Computed values

When RbNa2Te2 [P2_1/m] is calculated with r2SCAN+rVV10, the average Rb Bader charge is 0.79 e, the average Na Bader charge is 0.82 e and the average Te Bader charge is -1.22 e.
We ran r²SCAN on La2RhPt4Ga3 [P-4m2] and found that its shortest Pt–Ga bond length is 2.49 Å, its shortest Rh–Pt bond length is 2.67 Å and its shortest La–Pt bond length is 3.10 Å.
We ran r2SCAN+rVV10 shifted to the HSE06 gap on SrMg5Br12 [C2/m] and found that its n_∞ is 1.83, its high-frequency dielectric constant ε_∞ is 3.34, its n(589 nm) is 1.86, its double refraction at long wavelengths is 0.027, its birefringence Δn at 589 nm is 0.029 and its Abbe number is 36.
When Ga8As7N [F-43m] is calculated with r²SCAN, the ⟨V_Bader⟩(Ga) is 15.7 Å^3, the ⟨V_Bader⟩(As) is 27.9 Å^3 and the ⟨V_Bader⟩(N) is 17.2 Å^3.
When Ca3Sc2Si3O12 (calcium scandium silicate) [Ia-3d] is calculated with HSE06, the computed minimum vertical gap between the valence and conduction bands is 6.04 eV and the computed band gap with SOC is 6.04 eV.
When Y4Pt3Ga [Pmm2] is calculated with r²SCAN, the shortest Pt–Ga bond length is 2.77 Å and the shortest Y–Pt bond length is 2.85 Å.
When K2AmP4O12 [I-4] is calculated with r²SCAN, the distance to the convex hull is 42 meV/atom, the crystal binding energy relative to isolated atoms is 5.25 eV per atom, the ρ_calc is 3.75 g/cm^3 and the formation energy per atom including spin-orbit coupling is -2.518 eV per atom.
We ran r2SCAN+rVV10 on Li2CeAcTe4 [P2/m] and found that its net magnetic moment μ is 0.00 μB/atom.
We ran r²SCAN on Hf2ZrNi2 [P4/mbm] and found that its color coordinate L* is 82, its a* value is -3, its yellowness (b*) is 8 and its C* is 8.
We ran r²SCAN on Ca2ZnAsP [Cmc2_1] and found that its stiffness coefficient c44 is 30.2 GPa, its stiffness coefficient c55 is 45.1 GPa and its stiffness coefficient c66 is 43.3 GPa.
We ran r2SCAN+rVV10 on BaAu2BiSb [P4/nmm] and found that its Ba 5d projected DOS at the Fermi level (states/eV per Ba atom) is 0.28, its Au 5d projected DOS at the Fermi level (states/eV per Au atom) is 0.13, its Bi 6s projected DOS at the Fermi level (states/eV per Bi atom) is 0.036, its Bi 6p projected DOS at the Fermi level (states/eV per Bi atom) is 0.57, its Sb 5s projected DOS at the Fermi level (states/eV per Sb atom) is 0.017 and its Sb 5p projected DOS at the Fermi level (states/eV per Sb atom) is 0.55.
When Li3MnRuO6 [C2] is calculated with r2SCAN+U, the m*_h (3° off [10−1]) is 2.8 mₑ, the m*_h (2° off [101]) is 5.8 mₑ and the b-axis hole mass m_h,b is 6.7 mₑ.
When Cr3O4 (chromium(II,III) oxide) [I4_1/amd] is calculated with r2SCAN+U, the average Cr Bader charge is 1.72 e and the average O Bader charge is -1.29 e.
When Ti2Nb4Si3C3 [C2/c] is calculated with r²SCAN, the shortest Ti–C bond length is 2.13 Å, the shortest Nb–C bond length is 2.19 Å and the shortest Ti–Si bond length is 2.63 Å.
We ran r²SCAN on Y9In3N2 [P-3m1] and found that its (ρλ)_max (worst transport axis) is 40.3 ×10⁻¹⁶ Ω m² and its current spin polarization is 6 %.
When Sr2Rh2As [C2/c] is calculated with r²SCAN, the Sr 4d projected DOS at the Fermi level (states/eV per Sr atom) is 0.096, the Rh 4d projected DOS at the Fermi level (states/eV per Rh atom) is 0.11, the As 4s projected DOS at the Fermi level (states/eV per As atom) is 0.014 and the As 4p projected DOS at the Fermi level (states/eV per As atom) is 0.13.
When Tl3Pb2UTe6 [C2/m] is calculated with r2SCAN+rVV10, the average Tl Bader charge is 0.47 e, the average Pb Bader charge is 0.77 e, the average U Bader charge is 1.72 e and the average Te Bader charge is -0.78 e.
When P4O6S [P21/c] is calculated with r2SCAN+SOC, the hole-band spin splitting is 0.00 meV, the coefficient α of the SOC-induced valence-band spin splitting is 0.00 eV Å, the spin-orbit-induced spin splitting in the conduction band is 0.00 meV and the linear spin-splitting coefficient of the conduction band is 0.00 eV Å.
When Cs4Ru2OCl10 [Pbca] is calculated with r2SCAN+rVV10, the effective mass of electrons is 37.00 mₑ.
We ran r2SCAN+U on FrCr(SeO4)2 [R-3] and found that its local magnetic moment on Cr is 2.44 μ_B.
We ran r²SCAN on TaW3 [Cm] and found that its heat of formation is -0.08 eV per atom.
When Nb4AuGeC2 [P-6m2] is calculated with r²SCAN, the shear modulus μ is 72.2 GPa, the Young's modulus of elasticity is 193 GPa, the Poisson ratio (ν) is 0.34, the ρ_calc is 9.39 g/cm^3, the modulus of hydrostatic compression is 197 GPa and the elastic anisotropy index Aᵁ is 0.52.
We ran r2SCAN+rVV10 on Ca3Cu2Ge2P4 [P-3m1] and found that its plasma frequency is 1.05 eV, its root-mean-square Fermi velocity is 3.02 ×10⁵ m/s, its ρλ is 147 ×10⁻¹⁶ Ω m², its plasma frequency along the direction where it is lowest is 0.55 eV, its maximum plasma frequency is 1.23 eV and its resistivity scaling figure of merit ρλ for the best axis is 114 ×10⁻¹⁶ Ω m².
When TlAsClF3 [P-1] is calculated with r²SCAN, the effective mass of electrons is 0.91 mₑ.